First-principles data

CaHgBr2(11-20) (space group R-3m), t_film = 10.4 Å by HISS → electron affinity 2.2 eV